Relaxed structures from a DFT study of Al(CH3)2 adsorbed on Al-terminated θ-CuAl2(001) precovered with 2.2 dmap per nm²

They can include metastable forms and reference structures, such as a clean host or a free molecule. Learned potentials proposed many of the starting structures, and made any amorphous part.

A slab (Al81C22Cu30H54N4O4), relaxed in rev-vdW-DF2 with the first 60 atoms held:
195
Lattice="13.5152 0 0 0 13.5152 0 0 0 27.5" pbc="T T F"
Al 2.275 0.068 6
Al 5.474 0.428 6
Al 13.447 2.275 6
Al 3.131 2.635 6
Al 7.681 2.771 6
Al 10.88 3.131 6
Al 5.338 4.978 6
Al 8.537 5.338 6
Al 13.087 5.474 6
Al 2.771 5.834 6
Al 10.744 7.681 6
Al 0.428 8.041 6
Al 4.978 8.177 6
Al 8.177 8.537 6
Al 2.635 10.384 6
Al 5.834 10.744 6
Al 10.384 10.88 6
Al 0.068 11.24 6
Al 8.041 13.087 6
Al 11.24 13.447 6
Cu 0 0 7.218
Cu 9.461 1.352 7.218
Cu 5.406 2.703 7.218
Cu 1.352 4.055 7.218
Cu 10.812 5.406 7.218
Cu 6.758 6.758 7.218
Cu 2.703 8.109 7.218
Cu 12.164 9.461 7.218
Cu 8.109 10.812 7.218
Cu 4.055 12.164 7.218
Al 3.987 0.924 8.435
Al 7.186 1.284 8.435
Al 11.736 1.419 8.435
Al 1.419 1.779 8.435
Al 9.393 3.627 8.435
Al 12.591 3.987 8.435
Al 3.627 4.122 8.435
Al 6.826 4.482 8.435
Al 1.284 6.33 8.435
Al 4.482 6.69 8.435
Al 9.033 6.826 8.435
Al 12.232 7.186 8.435
Al 6.69 9.033 8.435
Al 9.889 9.393 8.435
Al 0.924 9.529 8.435
Al 4.122 9.889 8.435
Al 12.096 11.736 8.435
Al 1.779 12.096 8.435
Al 6.33 12.232 8.435
Al 9.529 12.591 8.435
Cu 0 0 9.653
Cu 9.461 1.352 9.653
Cu 5.406 2.703 9.653
Cu 1.352 4.055 9.653
Cu 10.812 5.406 9.653
Cu 6.758 6.758 9.653
Cu 2.703 8.109 9.653
Cu 12.164 9.461 9.653
Cu 8.109 10.812 9.653
Cu 4.055 12.164 9.653
Al 3.096 2.567 10.748
Al 8.52 5.262 10.721
Al 2.58 10.416 10.727
Al 5.789 10.695 10.728
Al 10.434 10.998 10.691
Al 5.509 0.426 10.779
Al 13.437 2.26 10.843
Al 7.684 2.7 10.839
Al 10.929 3.097 10.833
Al 5.309 4.975 10.753
Al 13.119 5.461 10.798
Al 2.749 5.833 10.793
Al 10.692 7.72 10.787
Al 0.444 8.004 10.758
Al 4.959 8.189 10.783
Al 8.194 8.559 10.838
Al 8.057 13.111 10.824
Al 2.223 0.016 10.873
Al 11.277 0.029 10.906
Al 0.029 11.268 10.87
Cu 5.492 2.651 12.143
Cu 1.377 4.09 12.123
Cu 10.864 5.425 12.12
Cu 6.807 6.832 12.116
Cu 2.692 8.026 12.128
Cu 12.205 9.449 12.115
Cu 8.102 10.813 12.11
Cu 4.017 12.211 12.148
Cu 9.442 1.343 12.198
Cu 13.483 13.459 12.249
Al 12.452 7.13 12.835
Al 6.351 12.333 12.829
Al 1.053 9.695 12.9
Al 3.853 1.02 12.97
Al 9.37 3.7 13.01
Al 12.603 3.852 13.025
Al 3.693 4.07 12.965
Al 6.883 4.551 12.997
Al 4.547 6.567 12.958
Al 9.077 6.811 12.997
Al 6.451 9.153 12.976
Al 9.971 9.544 13.016
Al 9.748 12.462 12.992
Al 1.385 1.802 13.118
Al 3.973 9.942 13.077
Al 1.818 12.152 13.411
Al 7.341 1.712 13.528
Al 1.823 6.12 13.503
Al 12.246 11.554 13.513
Al 11.562 1.009 13.56
O 0.138 6.73 14.2
O 6.842 13.475 14.208
O 9.49 8.181 14.27
H 7.691 8.757 15.136
O 12.609 11.048 15.18
Al 12.309 2.778 15.424
H 0.727 8.313 15.39
H 11.835 8.396 15.415
H 4.176 7.114 15.538
C 0.187 7.352 15.501
C 8.707 8.448 15.468
H 5.861 11.249 15.478
H 5.376 0.193 15.641
H 6.019 3.811 15.637
H 8.194 6.348 15.601
H 2.8 8.225 15.59
H 9.448 10.476 15.641
C 6.418 13.349 15.577
H 0.206 0.015 15.661
N 7.256 2.112 15.723
H 5.126 2.279 15.662
N 2.301 6.162 15.704
N 1.81 12.168 15.702
H 3.83 12.679 15.681
H 2.724 0.563 15.765
H 8.349 3.911 15.813
H 3.913 4.818 15.779
H 3.101 10.512 15.824
H 9.327 2.424 15.933
H 2.303 4.057 15.928
H 1.359 10.117 15.864
H 10.456 4.629 16.028
H 11.716 6.717 16.045
C 3.2 7.295 16.009
C 12.321 7.634 16.038
H 7.537 11.555 15.999
C 5.997 2.803 16.079
C 6.504 11.92 16.073
C 2.904 13.057 16.128
C 8.387 2.901 16.238
C 2.912 4.921 16.219
C 2.12 10.823 16.215
H 8.355 0.411 16.275
C 7.315 0.771 16.346
H 1.274 2.026 16.27
C 0.985 6.385 16.347
C 8.612 7.147 16.267
C 9.332 9.575 16.266
C 0.531 12.68 16.283
H 11.347 13.195 16.345
H 0.449 5.424 16.375
C 12.903 11.673 16.396
H 9.632 6.838 16.542
H 6.171 8.177 16.518
C 11.211 4.034 16.562
H 10.324 9.292 16.643
C 0.33 2.41 16.683
H 6.028 6.41 16.765
H 11.935 4.738 17.008
C 11.689 12.384 17.01
H 3.331 7.392 17.104
H 12.389 8.028 17.065
H 8.691 9.811 17.128
H 13.207 10.878 17.114
H 10.867 11.668 17.142
H 6.18 11.864 17.125
H 5.904 2.882 17.179
H 0.551 3.354 17.21
C 6.405 7.359 17.217
H 2.997 13.065 17.233
H 8.34 2.959 17.341
H 2.993 4.961 17.323
H 2.154 10.828 17.322
H 0.75 13.065 17.297
H 7.03 0.829 17.415
H 10.725 3.525 17.411
H 1.116 6.752 17.383
H 13.507 1.702 17.459
N 7.831 7.297 17.488
H 11.937 12.815 17.994
H 7.799 5.243 18.109
H 5.855 7.537 18.154
C 8.124 6.251 18.456
H 9.205 6.209 18.65
H 7.604 6.468 19.401

A slab (Al81C22Cu30H54N4O4), relaxed in rev-vdW-DF2 with the first 60 atoms held:
195
Lattice="13.5152 0 0 0 13.5152 0 0 0 27.5" pbc="T T F"
Al 2.275 0.068 6
Al 5.474 0.428 6
Al 13.447 2.275 6
Al 3.131 2.635 6
Al 7.681 2.771 6
Al 10.88 3.131 6
Al 5.338 4.978 6
Al 8.537 5.338 6
Al 13.087 5.474 6
Al 2.771 5.834 6
Al 10.744 7.681 6
Al 0.428 8.041 6
Al 4.978 8.177 6
Al 8.177 8.537 6
Al 2.635 10.384 6
Al 5.834 10.744 6
Al 10.384 10.88 6
Al 0.068 11.24 6
Al 8.041 13.087 6
Al 11.24 13.447 6
Cu 0 0 7.218
Cu 9.461 1.352 7.218
Cu 5.406 2.703 7.218
Cu 1.352 4.055 7.218
Cu 10.812 5.406 7.218
Cu 6.758 6.758 7.218
Cu 2.703 8.109 7.218
Cu 12.164 9.461 7.218
Cu 8.109 10.812 7.218
Cu 4.055 12.164 7.218
Al 3.987 0.924 8.435
Al 7.186 1.284 8.435
Al 11.736 1.419 8.435
Al 1.419 1.779 8.435
Al 9.393 3.627 8.435
Al 12.591 3.987 8.435
Al 3.627 4.122 8.435
Al 6.826 4.482 8.435
Al 1.284 6.33 8.435
Al 4.482 6.69 8.435
Al 9.033 6.826 8.435
Al 12.232 7.186 8.435
Al 6.69 9.033 8.435
Al 9.889 9.393 8.435
Al 0.924 9.529 8.435
Al 4.122 9.889 8.435
Al 12.096 11.736 8.435
Al 1.779 12.096 8.435
Al 6.33 12.232 8.435
Al 9.529 12.591 8.435
Cu 0 0 9.653
Cu 9.461 1.352 9.653
Cu 5.406 2.703 9.653
Cu 1.352 4.055 9.653
Cu 10.812 5.406 9.653
Cu 6.758 6.758 9.653
Cu 2.703 8.109 9.653
Cu 12.164 9.461 9.653
Cu 8.109 10.812 9.653
Cu 4.055 12.164 9.653
Al 3.104 2.557 10.739
Al 7.721 2.822 10.72
Al 0.4 8.005 10.743
Al 5.033 8.268 10.682
Al 10.396 10.925 10.729
Al 5.445 0.385 10.816
Al 13.391 2.297 10.757
Al 10.825 3.155 10.824
Al 5.289 5.006 10.803
Al 8.564 5.339 10.79
Al 13.066 5.501 10.778
Al 2.789 5.851 10.838
Al 10.699 7.694 10.772
Al 2.672 10.407 10.829
Al 0.14 11.244 10.768
Al 7.992 13.082 10.759
Al 11.228 13.447 10.754
Al 8.129 8.558 10.913
Al 5.853 10.821 10.858
Al 2.268 13.499 10.861
Cu 5.408 2.697 12.145
Cu 1.384 4.13 12.105
Cu 10.797 5.369 12.143
Cu 6.823 6.713 12.14
Cu 2.703 8.087 12.12
Cu 12.227 9.512 12.092
Cu 0.032 13.509 12.122
Cu 9.428 1.422 12.151
Cu 8.061 10.83 12.168
Cu 4.023 12.13 12.288
Al 7.12 1.089 12.801
Al 7.048 4.362 12.835
Al 1.023 9.666 12.86
Al 4.372 9.69 12.939
Al 12.003 11.8 12.942
Al 11.751 1.436 12.972
Al 1.403 1.878 13.03
Al 12.654 3.92 12.991
Al 3.63 4.11 13.013
Al 1.04 6.44 12.975
Al 4.582 6.797 12.996
Al 9.974 9.481 13.005
Al 9.589 12.594 12.96
Al 3.869 0.981 13.065
Al 9.144 6.94 13.062
Al 12.099 7.277 13.128
Al 6.937 8.882 13.488
Al 9.935 3.493 13.556
Al 6.181 11.692 13.578
Al 1.777 12.555 13.576
O 6.841 13.398 14.201
O 8.18 3.886 14.253
O 4.066 5.484 14.293
O 1.368 10.795 14.329
H 2.317 6.244 15.117
H 13.03 10.815 15.282
H 13.389 1.08 15.357
H 0.354 8.481 15.404
Al 8.743 8.464 15.38
H 12.589 13.012 15.419
H 5.932 4.814 15.469
H 11.999 5.079 15.483
H 8.299 5.518 15.523
C 3.3 5.861 15.47
C 0.581 10.639 15.538
H 10.411 10.67 15.466
H 3.711 11.599 15.459
C 6.946 0.233 15.588
H 9.043 0.685 15.557
C 8.053 4.442 15.58
H 10.414 5.862 15.599
H 4.125 7.855 15.57
H 6.707 1.31 15.682
H 2.622 3.815 15.692
N 10.391 3.739 15.781
H 4.386 9.993 15.814
C 13.338 0.134 15.913
H 12.247 2.774 15.898
N 5.774 11.574 15.878
H 8.723 12.505 15.904
N 1.149 13.014 15.895
H 4.884 13.459 15.912
C 11.034 5.053 16.008
C 8.364 0.009 16.098
H 2.172 1.328 16.087
H 10.847 1.702 16.143
H 6.35 3.219 16.135
C 6.646 4.28 16.11
C 0.731 9.24 16.11
C 10.13 9.791 16.07
C 4.417 11.054 16.099
C 4.014 6.971 16.22
C 3.074 4.616 16.331
H 1.789 9.021 16.325
H 11.058 9.223 16.266
C 5.816 12.998 16.276
C 11.255 2.698 16.361
C 9.066 3.707 16.433
H 0.691 5.807 16.394
H 6.544 9.702 16.439
H 8.757 2.655 16.523
H 5.017 6.655 16.544
H 7.731 11.016 16.523
C 1.065 11.686 16.527
C 2.072 0.377 16.631
H 4.051 4.246 16.676
C 6.686 10.758 16.705
H 3.059 13.427 16.704
H 0.428 4.08 16.765
H 2.063 11.402 16.884
H 13.025 0.328 16.959
H 7.338 6.89 17.033
H 0.149 9.15 17.041
H 6.577 4.692 17.129
H 11.192 5.215 17.092
H 3.429 7.245 17.11
C 8.267 7.477 17.083
H 9.771 10.161 17.05
H 8.432 0.212 17.18
C 0.845 5.034 17.162
H 4.141 11.152 17.169
H 9.118 4.144 17.448
H 0.391 11.712 17.406
H 5.859 13.099 17.379
H 11.344 2.835 17.456
N 2.254 4.908 17.502
H 9.07 6.823 17.464
H 1.692 0.572 17.654
H 6.454 10.902 17.779
H 8.118 8.258 17.851
H 0.27 5.319 18.056
H 2.104 2.909 18.273
C 2.444 3.931 18.561
H 3.508 3.876 18.834
H 1.874 4.236 19.45

A slab (Al81C22Cu30H54N4O4), relaxed in rev-vdW-DF2 with the first 60 atoms held:
195
Lattice="13.5152 0 0 0 13.5152 0 0 0 27.5" pbc="T T F"
Al 2.275 0.068 6
Al 5.474 0.428 6
Al 13.447 2.275 6
Al 3.131 2.635 6
Al 7.681 2.771 6
Al 10.88 3.131 6
Al 5.338 4.978 6
Al 8.537 5.338 6
Al 13.087 5.474 6
Al 2.771 5.834 6
Al 10.744 7.681 6
Al 0.428 8.041 6
Al 4.978 8.177 6
Al 8.177 8.537 6
Al 2.635 10.384 6
Al 5.834 10.744 6
Al 10.384 10.88 6
Al 0.068 11.24 6
Al 8.041 13.087 6
Al 11.24 13.447 6
Cu 0 0 7.218
Cu 9.461 1.352 7.218
Cu 5.406 2.703 7.218
Cu 1.352 4.055 7.218
Cu 10.812 5.406 7.218
Cu 6.758 6.758 7.218
Cu 2.703 8.109 7.218
Cu 12.164 9.461 7.218
Cu 8.109 10.812 7.218
Cu 4.055 12.164 7.218
Al 3.987 0.924 8.435
Al 7.186 1.284 8.435
Al 11.736 1.419 8.435
Al 1.419 1.779 8.435
Al 9.393 3.627 8.435
Al 12.591 3.987 8.435
Al 3.627 4.122 8.435
Al 6.826 4.482 8.435
Al 1.284 6.33 8.435
Al 4.482 6.69 8.435
Al 9.033 6.826 8.435
Al 12.232 7.186 8.435
Al 6.69 9.033 8.435
Al 9.889 9.393 8.435
Al 0.924 9.529 8.435
Al 4.122 9.889 8.435
Al 12.096 11.736 8.435
Al 1.779 12.096 8.435
Al 6.33 12.232 8.435
Al 9.529 12.591 8.435
Cu 0 0 9.653
Cu 9.461 1.352 9.653
Cu 5.406 2.703 9.653
Cu 1.352 4.055 9.653
Cu 10.812 5.406 9.653
Cu 6.758 6.758 9.653
Cu 2.703 8.109 9.653
Cu 12.164 9.461 9.653
Cu 8.109 10.812 9.653
Cu 4.055 12.164 9.653
Al 8.527 5.272 10.73
Al 5.795 10.705 10.73
Al 10.414 10.938 10.712
Al 2.268 0.092 10.789
Al 5.488 0.457 10.818
Al 3.105 2.624 10.751
Al 7.673 2.714 10.826
Al 10.95 3.093 10.755
Al 5.278 4.979 10.772
Al 13.123 5.474 10.787
Al 10.706 7.728 10.806
Al 0.459 8.03 10.78
Al 4.959 8.196 10.783
Al 8.197 8.568 10.842
Al 2.582 10.408 10.758
Al 8.036 13.107 10.824
Al 11.257 13.442 10.805
Al 13.504 2.252 10.899
Al 2.7 5.837 10.852
Al 0.032 11.26 10.904
Cu 10.85 5.47 12.114
Cu 6.807 6.831 12.121
Cu 2.705 8.068 12.139
Cu 12.222 9.434 12.119
Cu 8.118 10.829 12.127
Cu 4.037 12.254 12.111
Cu 9.398 1.327 12.167
Cu 5.477 2.69 12.152
Cu 1.322 4.061 12.216
Cu 0.024 13.506 12.159
Al 12.501 7.114 12.846
Al 6.347 12.337 12.856
Al 3.728 1.116 12.952
Al 9.447 3.673 13.001
Al 12.482 3.85 13.006
Al 3.646 4.06 13.048
Al 6.945 4.541 12.973
Al 4.555 6.569 12.969
Al 9.078 6.887 12.987
Al 6.468 9.156 12.983
Al 1.056 9.701 12.997
Al 9.767 12.515 13.001
Al 11.68 1.373 13.11
Al 10.021 9.605 13.064
Al 4.012 10 13.087
Al 1.897 12.318 13.325
Al 12.272 11.664 13.43
Al 7.337 1.728 13.526
Al 1.174 1.816 13.496
Al 1.879 6.181 13.584
O 6.762 0.01 14.223
O 0.137 6.628 14.249
O 9.519 8.237 14.294
O 0.7 1.64 15.196
H 7.82 9.037 15.179
H 2.744 13.219 15.175
Al 0.493 11.109 15.26
H 3.898 7.885 15.424
H 7.928 6.575 15.538
H 11.332 7.222 15.503
H 2.276 8.593 15.545
C 8.774 8.565 15.503
H 5.762 11.323 15.52
H 6.175 3.91 15.633
C 13.48 7.082 15.61
H 0.102 8.178 15.62
C 2.12 12.418 15.619
C 6.355 13.41 15.601
H 5.307 0.251 15.683
N 7.334 2.15 15.729
H 5.218 2.415 15.683
H 0.853 3.591 15.819
H 8.524 3.893 15.805
N 2.353 6.476 15.757
H 9.753 10.486 15.776
H 9.433 2.36 15.921
H 4.249 5.565 15.853
C 2.939 7.82 15.959
H 7.465 11.594 15.997
H 12.684 0.158 16.071
C 6.113 2.909 16.087
H 2.883 4.464 16.149
H 11.933 5.639 16.066
C 12.097 6.728 16.117
H 2.821 11.699 16.077
C 6.437 11.978 16.096
C 0.715 2.57 16.245
C 8.516 2.881 16.233
H 12.085 2.875 16.244
C 8.47 7.26 16.241
H 8.318 0.382 16.291
C 3.268 5.473 16.338
C 9.562 9.557 16.34
C 7.302 0.806 16.358
C 1.039 6.396 16.434
H 1.568 12.964 16.403
H 11.016 0.656 16.452
H 0.779 5.332 16.532
H 9.425 6.775 16.498
H 5.801 7.091 16.622
H 6.302 8.804 16.645
H 10.533 9.134 16.641
H 2.814 2.215 16.656
C 11.999 0.371 16.901
C 12.881 2.627 16.987
H 3.101 8.003 17.038
C 0.306 10.332 17.096
C 1.865 2.274 17.211
H 6.031 3.003 17.186
H 11.976 7.064 17.16
C 6.344 7.863 17.212
H 12.934 9.689 17.201
H 6.136 11.928 17.155
H 8.485 2.943 17.337
H 8.997 9.802 17.251
H 7.021 0.888 17.425
H 3.371 5.635 17.428
H 1.095 6.838 17.447
H 1.187 9.765 17.439
N 7.721 7.466 17.475
H 11.847 12.969 17.493
H 1.69 1.313 17.713
N 12.546 1.423 17.747
H 12.936 3.468 17.701
H 7.246 5.405 17.832
H 0.179 11.178 17.794
H 1.95 3.053 17.988
H 5.814 8.012 18.165
C 7.753 6.276 18.31
H 10.667 2.116 18.526
H 8.794 5.993 18.521
C 11.654 1.711 18.856
H 7.247 6.48 19.265
H 11.463 0.788 19.424
H 12.114 2.445 19.534

A slab (Al81C22Cu30H54N4O4), relaxed in rev-vdW-DF2 with the first 60 atoms held:
195
Lattice="13.5152 0 0 0 13.5152 0 0 0 27.5" pbc="T T F"
Al 2.275 0.068 6
Al 5.474 0.428 6
Al 13.447 2.275 6
Al 3.131 2.635 6
Al 7.681 2.771 6
Al 10.88 3.131 6
Al 5.338 4.978 6
Al 8.537 5.338 6
Al 13.087 5.474 6
Al 2.771 5.834 6
Al 10.744 7.681 6
Al 0.428 8.041 6
Al 4.978 8.177 6
Al 8.177 8.537 6
Al 2.635 10.384 6
Al 5.834 10.744 6
Al 10.384 10.88 6
Al 0.068 11.24 6
Al 8.041 13.087 6
Al 11.24 13.447 6
Cu 0 0 7.218
Cu 9.461 1.352 7.218
Cu 5.406 2.703 7.218
Cu 1.352 4.055 7.218
Cu 10.812 5.406 7.218
Cu 6.758 6.758 7.218
Cu 2.703 8.109 7.218
Cu 12.164 9.461 7.218
Cu 8.109 10.812 7.218
Cu 4.055 12.164 7.218
Al 3.987 0.924 8.435
Al 7.186 1.284 8.435
Al 11.736 1.419 8.435
Al 1.419 1.779 8.435
Al 9.393 3.627 8.435
Al 12.591 3.987 8.435
Al 3.627 4.122 8.435
Al 6.826 4.482 8.435
Al 1.284 6.33 8.435
Al 4.482 6.69 8.435
Al 9.033 6.826 8.435
Al 12.232 7.186 8.435
Al 6.69 9.033 8.435
Al 9.889 9.393 8.435
Al 0.924 9.529 8.435
Al 4.122 9.889 8.435
Al 12.096 11.736 8.435
Al 1.779 12.096 8.435
Al 6.33 12.232 8.435
Al 9.529 12.591 8.435
Cu 0 0 9.653
Cu 9.461 1.352 9.653
Cu 5.406 2.703 9.653
Cu 1.352 4.055 9.653
Cu 10.812 5.406 9.653
Cu 6.758 6.758 9.653
Cu 2.703 8.109 9.653
Cu 12.164 9.461 9.653
Cu 8.109 10.812 9.653
Cu 4.055 12.164 9.653
Al 3.107 2.567 10.739
Al 0.379 7.966 10.705
Al 5.022 8.282 10.685
Al 2.265 0.006 10.832
Al 5.54 0.421 10.764
Al 13.434 2.261 10.786
Al 7.686 2.765 10.798
Al 10.918 3.108 10.772
Al 5.315 5.018 10.825
Al 8.562 5.327 10.791
Al 2.792 5.853 10.83
Al 10.738 7.717 10.805
Al 8.172 8.602 10.848
Al 2.63 10.415 10.836
Al 10.348 10.883 10.815
Al 0.077 11.252 10.829
Al 11.219 13.429 10.761
Al 13.067 5.449 10.87
Al 5.875 10.8 10.866
Al 8.083 13.088 10.864
Cu 9.441 1.362 12.094
Cu 5.454 2.754 12.14
Cu 1.36 4.118 12.134
Cu 10.859 5.409 12.139
Cu 6.814 6.821 12.107
Cu 2.717 8.136 12.092
Cu 12.088 9.55 12.15
Cu 8.128 10.876 12.244
Cu 4.026 12.162 12.193
Cu 0.051 13.472 12.15
Al 7.016 4.516 12.935
Al 0.907 9.576 12.86
Al 11.816 11.889 12.94
Al 3.987 0.998 12.991
Al 11.755 1.454 12.999
Al 1.46 1.826 13.025
Al 3.632 4.152 12.994
Al 1.101 6.483 12.97
Al 4.585 6.874 13.007
Al 9.134 7.102 12.955
Al 4.364 9.809 12.975
Al 6.374 12.527 13.013
Al 9.443 3.593 13.05
Al 12.67 3.877 13.219
Al 12.123 7.415 13.283
Al 7.265 1.522 13.384
Al 6.858 8.984 13.438
Al 9.893 9.617 13.49
Al 1.914 12.482 13.51
Al 9.374 12.851 13.477
O 4.147 5.496 14.25
O 1.366 10.748 14.228
Al 11.027 5.429 14.635
H 0.252 4.062 15.156
O 7.155 8.702 15.161
O 9.229 13.156 15.212
H 5.762 3.236 15.426
C 12.744 4.384 15.424
H 9.325 2.444 15.492
H 2.921 6.564 15.525
N 7.326 1.832 15.618
H 7.386 3.949 15.627
C 3.737 5.819 15.611
H 0.923 8.366 15.573
C 1.222 10.52 15.64
H 8.311 11.253 15.613
H 13.294 12.819 15.624
H 0.49 0.923 15.703
H 2.275 4.226 15.719
N 1.906 12.874 15.719
H 2.849 1.247 15.797
H 5.341 7.277 15.807
H 2.627 8.879 15.751
N 9.789 9.758 15.752
H 11.852 10.115 15.775
H 5.868 11.007 15.825
H 10.835 11.593 15.767
H 5.474 0.918 15.879
H 11.367 1.129 15.92
H 0.17 10.716 15.913
C 6.72 3.14 15.955
H 12.303 3.585 16.041
H 9.166 7.761 16.008
C 1.589 9.105 16.048
H 3.925 13.344 15.977
H 6.854 13.308 15.958
H 3.943 3.747 16.12
H 12.92 5.276 16.054
H 10.929 8.017 16.051
H 3.173 11.256 16.123
C 0.579 13.412 16.089
C 2.95 0.25 16.247
C 6.497 0.788 16.248
C 8.707 1.825 16.167
H 8.911 5.586 16.209
C 10.94 10.581 16.173
C 9.349 0.449 16.337
C 3.196 4.545 16.264
C 9.96 5.275 16.322
C 7.313 9.458 16.323
C 8.528 10.389 16.255
C 2.121 11.535 16.309
C 4.919 6.419 16.353
C 9.958 8.427 16.361
H 5.72 5.672 16.471
C 6.072 10.301 16.649
H 9.975 4.234 16.677
C 10.806 0.68 16.758
H 5.196 9.644 16.76
H 6.562 3.216 17.048
H 11.287 13.25 17.039
H 10.417 5.89 17.116
H 1.494 8.999 17.141
H 8.691 2.317 17.16
H 7.458 8.747 17.166
H 0.459 13.417 17.189
H 8.837 13.45 17.184
H 2.871 0.321 17.349
H 10.999 10.619 17.279
H 8.726 10.774 17.277
H 6.505 0.897 17.35
H 4.614 6.746 17.358
H 1.948 11.562 17.402
H 9.926 8.508 17.465
H 10.864 1.362 17.623
H 0.937 5.357 17.64
H 2.192 6.633 17.637
H 6.206 10.869 17.585
N 2.972 4.675 17.7
H 1.754 2.916 17.895
C 1.935 5.642 18.036
H 3.522 2.691 18.102
C 2.686 3.38 18.295
H 1.861 5.727 19.131
H 2.571 3.49 19.383

A slab (Al80C20Cu30H48N4O4), relaxed in rev-vdW-DF2 with the first 60 atoms held:
186
Lattice="13.5152 0 0 0 13.5152 0 0 0 27.5" pbc="T T F"
Al 2.275 0.068 6
Al 5.474 0.428 6
Al 13.447 2.275 6
Al 3.131 2.635 6
Al 7.681 2.771 6
Al 10.88 3.131 6
Al 5.338 4.978 6
Al 8.537 5.338 6
Al 13.087 5.474 6
Al 2.771 5.834 6
Al 10.744 7.681 6
Al 0.428 8.041 6
Al 4.978 8.177 6
Al 8.177 8.537 6
Al 2.635 10.384 6
Al 5.834 10.744 6
Al 10.384 10.88 6
Al 0.068 11.24 6
Al 8.041 13.087 6
Al 11.24 13.447 6
Cu 0 0 7.218
Cu 9.461 1.352 7.218
Cu 5.406 2.703 7.218
Cu 1.352 4.055 7.218
Cu 10.812 5.406 7.218
Cu 6.758 6.758 7.218
Cu 2.703 8.109 7.218
Cu 12.164 9.461 7.218
Cu 8.109 10.812 7.218
Cu 4.055 12.164 7.218
Al 3.987 0.924 8.435
Al 7.186 1.284 8.435
Al 11.736 1.419 8.435
Al 1.419 1.779 8.435
Al 9.393 3.627 8.435
Al 12.591 3.987 8.435
Al 3.627 4.122 8.435
Al 6.826 4.482 8.435
Al 1.284 6.33 8.435
Al 4.482 6.69 8.435
Al 9.033 6.826 8.435
Al 12.232 7.186 8.435
Al 6.69 9.033 8.435
Al 9.889 9.393 8.435
Al 0.924 9.529 8.435
Al 4.122 9.889 8.435
Al 12.096 11.736 8.435
Al 1.779 12.096 8.435
Al 6.33 12.232 8.435
Al 9.529 12.591 8.435
Cu 0 0 9.653
Cu 9.461 1.352 9.653
Cu 5.406 2.703 9.653
Cu 1.352 4.055 9.653
Cu 10.812 5.406 9.653
Cu 6.758 6.758 9.653
Cu 2.703 8.109 9.653
Cu 12.164 9.461 9.653
Cu 8.109 10.812 9.653
Cu 4.055 12.164 9.653
Al 8.514 5.272 10.721
Al 5.795 10.704 10.747
Al 10.413 10.941 10.702
Al 2.249 0.031 10.847
Al 5.516 0.431 10.787
Al 13.459 2.255 10.81
Al 3.096 2.585 10.755
Al 7.679 2.712 10.823
Al 10.929 3.1 10.773
Al 5.309 4.984 10.772
Al 13.126 5.488 10.788
Al 2.742 5.84 10.812
Al 10.697 7.727 10.792
Al 0.457 8.026 10.776
Al 4.958 8.192 10.792
Al 8.193 8.566 10.839
Al 2.605 10.407 10.753
Al 8.057 13.106 10.834
Al 11.257 13.441 10.79
Al 0.057 11.25 10.855
Cu 1.353 4.101 12.148
Cu 10.875 5.449 12.119
Cu 6.803 6.83 12.119
Cu 2.69 8.041 12.144
Cu 12.23 9.473 12.135
Cu 8.108 10.826 12.129
Cu 4.036 12.22 12.147
Cu 9.448 1.339 12.165
Cu 5.5 2.658 12.158
Cu 0.012 13.438 12.177
Al 12.463 7.156 12.836
Al 1.066 9.708 12.948
Al 6.359 12.367 12.867
Al 3.837 1.038 12.959
Al 9.398 3.711 12.954
Al 12.556 3.816 13.001
Al 3.699 4.098 12.964
Al 6.898 4.549 13.014
Al 4.551 6.608 13.012
Al 9.077 6.861 12.974
Al 6.457 9.153 12.986
Al 10.006 9.581 13.039
Al 9.803 12.498 12.977
Al 11.735 1.34 13.113
Al 1.345 1.817 13.131
Al 3.973 9.96 13.13
Al 1.845 12.194 13.401
Al 7.407 1.738 13.512
Al 1.809 6.137 13.522
Al 12.289 11.626 13.484
O 6.804 0.039 14.245
O 0.09 6.686 14.236
O 9.533 8.201 14.281
H 7.921 9.104 15.227
O 12.653 11.388 15.209
H 0.425 0.389 15.526
H 7.905 6.575 15.471
H 11.196 6.912 15.457
C 8.832 8.536 15.511
C 13.338 6.74 15.647
H 6.188 11.24 15.594
H 3.919 12.687 15.634
H 2.934 0.661 15.727
N 7.634 2.11 15.72
H 11.771 5.24 15.672
N 2.192 6.072 15.726
H 3.695 7.551 15.678
H 2.047 8.19 15.725
H 7.941 11.557 15.691
N 1.845 12.363 15.694
C 6.725 13.343 15.665
H 5.508 2.252 15.823
H 9.723 2.452 15.753
H 6.379 3.797 15.817
H 8.713 3.926 15.754
H 4.107 5.189 15.783
H 10.017 10.329 15.839
H 11.492 0.271 15.904
H 2.748 4.04 15.904
H 1.147 10.386 15.944
H 2.926 10.573 15.923
H 5.718 0.138 16.001
H 8.77 0.374 15.999
C 11.93 6.286 15.981
H 13.467 7.79 15.978
C 6.955 11.892 16.046
H 0.585 4.784 16.081
C 2.701 7.403 16.121
C 3.032 13.144 16.094
C 6.4 2.768 16.206
C 8.803 2.905 16.151
C 3.112 5.029 16.221
C 8.416 7.24 16.212
C 0.625 13.057 16.206
C 7.768 0.744 16.274
C 0.852 5.833 16.299
H 6.135 8.597 16.285
C 1.983 11.013 16.279
C 12.89 12.173 16.336
C 9.727 9.41 16.374
H 5.725 6.876 16.503
H 9.323 6.717 16.55
H 10.655 8.878 16.639
C 11.697 13.061 16.71
H 10.802 12.436 16.847
C 6.193 7.76 16.995
H 11.758 6.375 17.067
H 6.906 11.774 17.141
H 2.764 7.482 17.224
H 13.059 11.483 17.193
H 3.14 13.145 17.197
H 0.853 13.473 17.209
H 6.381 2.786 17.313
H 8.852 2.937 17.256
H 3.173 5.069 17.326
H 9.197 9.68 17.299
H 7.685 0.764 17.378
H 0.864 5.976 17.397
N 7.572 7.489 17.379
H 2.002 11.073 17.385
H 11.886 0.1 17.644
H 7.223 5.433 17.892
H 5.601 8.018 17.887
C 7.624 6.382 18.321
H 8.662 6.205 18.637
H 7.027 6.627 19.212
